{"formula": "BaSr₃O₈", "sg": "#25", "xc": "r2SCAN meta-GGA", "maximum first-shell O–neighbour separation r_max [Å]": 1.515}
{"formula": "weberite-type La₃NbO₇", "sg": "#62", "case": "biaxial ε∥ = -1.2%, (100) plane", "xc": "r2SCAN meta-GGA", "maximum first-shell O–neighbour separation r_max [Å]": 2.447, "out-of-plane strain ε⊥ for the (100) orientation [%]": 0.966}
{"formula": "C10H22MgN4O16P4", "sg": "P-1", "xc": "rVV10", "maximum first-shell O–neighbour separation r_max [Å]": 1.849}
{"formula": "fergusonite LuTaO₄", "sg": "#15", "case": "biaxial ε∥ = -0.5%, (001) plane", "xc": "HSE06 hybrid DFT", "maximum first-shell O–neighbour separation r_max [Å]": 1.949, "out-of-plane strain ε⊥ for the (001) orientation [%]": 0.427}
{"formula": "CH₃N₃O₂Se", "sg": "#2", "case": "at 2 gigapascals", "xc": "r2SCAN+D3(BJ)", "maximum first-shell O–neighbour separation r_max [Å]": 1.611, "ΔV/V [%]": -9.065}
{"formula": "Sn₃O₄", "sg": "#14", "case": "under uniaxial strain of -0.75% in the [001] direction", "xc": "r2SCAN+rVV10", "maximum first-shell O–neighbour separation r_max [Å]": 2.113, "mean strain normal to the load axis [%]": 0.336}
{"formula": "Sr₃MoO₆", "sg": "#14", "case": "at 8 gigapascals", "xc": "r2SCAN meta-GGA", "maximum first-shell O–neighbour separation r_max [Å]": 1.926, "ΔV/V [%]": -5.818}
{"formula": "La₂TaNbO₈", "sg": "#5", "case": "biaxial ε∥ = -1.5%, (100) plane", "xc": "DFT (PBEsol)", "maximum first-shell O–neighbour separation r_max [Å]": 1.939, "out-of-plane strain ε⊥ for the (100) orientation [%]": 1.302}
{"formula": "orthorhombic LaTiO₃", "case": "under uniaxial strain of +0.8% in the [001] direction", "xc": "r2SCAN meta-GGA", "maximum first-shell O–neighbour separation r_max [Å]": 2.022, "mean strain normal to the load axis [%]": -0.315}
{"formula": "La2YBiO4Te2", "sg": "Amm2", "case": "-3% uniaxial strain along [010]", "xc": "r2SCAN meta-GGA", "maximum first-shell O–neighbour separation r_max [Å]": 2.378, "mean strain normal to the load axis [%]": 0.869}
{"formula": "Te₂SeSO₈", "sg": "#8", "case": "under uniaxial strain of -0.8% in the [100] direction", "xc": "HSE06 hybrid DFT", "maximum first-shell O–neighbour separation r_max [Å]": 2.041, "mean strain normal to the load axis [%]": 0.069}
{"formula": "RuIrO₄", "sg": "#31", "case": "biaxial ε∥ = +2.4%, (001) plane", "xc": "r2SCAN meta-GGA", "maximum first-shell O–neighbour separation r_max [Å]": 2.017, "out-of-plane strain ε⊥ for the (001) orientation [%]": -3.505}
{"formula": "CuWO3F2", "sg": "P21/m", "case": "at 8 GPa", "xc": "r2SCAN meta-GGA", "maximum first-shell O–neighbour separation r_max [Å]": 1.888, "ΔV/V [%]": -7.710}
{"formula": "KOsOCl4", "sg": "C2/m", "case": "-0.8% uniaxial strain along [010]", "xc": "r2SCAN+D3(BJ)", "maximum first-shell O–neighbour separation r_max [Å]": 1.838, "mean strain normal to the load axis [%]": 0.258}
{"formula": "Ni₃O₄", "sg": "#65", "case": "biaxial ε∥ = -1.5%, (001) plane", "xc": "r2SCAN meta-GGA", "maximum first-shell O–neighbour separation r_max [Å]": 2.040, "out-of-plane strain ε⊥ for the (001) orientation [%]": 1.305}
{"formula": "Cu2InAlO4", "sg": "P2/m", "case": "at 4.5 GPa", "xc": "DFT (PBEsol)", "maximum first-shell O–neighbour separation r_max [Å]": 2.168, "ΔV/V [%]": -2.844}